monoclinic V2RhS4 in C2/m by r2SCAN meta-GGA → ρλ along the worst axis 49.1 ×10⁻¹⁶ Ω m²
monoclinic HgAgLi3 in C2/c by r2SCAN meta-GGA → ρλ along the worst axis 15.3 ×10⁻¹⁶ Ω m²
tetragonal BiNiMg in P4/nmm by r2SCAN meta-GGA → ρλ along the worst axis 21.5 ×10⁻¹⁶ Ω m²
orthorhombic Ru6NiNb5 in Immm by r2SCAN meta-GGA → ρλ along the worst axis 29.8 ×10⁻¹⁶ Ω m²
orthorhombic RuZr3 in Cmcm by r2SCAN meta-GGA → ρλ along the worst axis 21.3 ×10⁻¹⁶ Ω m²
tetragonal ordered YMg0.5Zn3.5 in P-4m2 by r2SCAN meta-GGA → ρλ along the worst axis 14.5 ×10⁻¹⁶ Ω m²
DyPtGe2 in Immm by r2SCAN meta-GGA → ρλ along the worst axis 44.8 ×10⁻¹⁶ Ω m²
tetragonal Zn4PtNi15 in P4/mmm by r2SCAN meta-GGA → ρλ along the worst axis 16.9 ×10⁻¹⁶ Ω m², charge-current spin polarization Pj 49 %
tetragonal In4Rh5V in P4/mmm by r2SCAN meta-GGA → ρλ along the worst axis 22.0 ×10⁻¹⁶ Ω m²
rhombohedral Ru3Sc3Ce in R3m by r2SCAN meta-GGA → ρλ along the worst axis 24.9 ×10⁻¹⁶ Ω m²
tetragonal Sn2Ni2Ce in P4/nmm by r2SCAN meta-GGA → ρλ along the worst axis 20.3 ×10⁻¹⁶ Ω m²
tetragonal GaCu4Sr2Si3 in P-4m2 by r2SCAN meta-GGA → ρλ along the worst axis 16.6 ×10⁻¹⁶ Ω m²
tetragonal Al2Pd9Te in P4/mmm by r2SCAN meta-GGA → ρλ along the worst axis 22.2 ×10⁻¹⁶ Ω m²
Mn2Cu in P-1 by r2SCAN meta-GGA → ρλ along the worst axis 43.9 ×10⁻¹⁶ Ω m²
hexagonal Zn6Ag9Sr2 in P6/mmm by r2SCAN meta-GGA → ρλ along the worst axis 22.7 ×10⁻¹⁶ Ω m²
monoclinic Bi2Pd3Se in C2/c by r2SCAN meta-GGA → ρλ along the worst axis 34.8 ×10⁻¹⁶ Ω m²
Ta2Nb4C3S3 in C2/c by r2SCAN meta-GGA → ρλ along the worst axis 38.7 ×10⁻¹⁶ Ω m²
trigonal SnPd6Ca2 in P-3m1 by r2SCAN meta-GGA → ρλ along the worst axis 22.5 ×10⁻¹⁶ Ω m²
monoclinic Ni2Mg3Y in C2/m by r2SCAN meta-GGA → ρλ along the worst axis 23.2 ×10⁻¹⁶ Ω m²
Sc2ZrAl in I-4m2 by r2SCAN meta-GGA → ρλ along the worst axis 31.9 ×10⁻¹⁶ Ω m²
orthorhombic SnNi2Mg2 in Immm by r2SCAN meta-GGA → ρλ along the worst axis 20.5 ×10⁻¹⁶ Ω m²
Ba2Au4Ga3Al in P-4m2 by r2SCAN meta-GGA → ρλ along the worst axis 32.5 ×10⁻¹⁶ Ω m²
Ca4RhAg in P4/mmm by r2SCAN meta-GGA → ρλ along the worst axis 31.8 ×10⁻¹⁶ Ω m²
orthorhombic Cu2NiCa3 in Pnma by r2SCAN meta-GGA → ρλ along the worst axis 34.5 ×10⁻¹⁶ Ω m²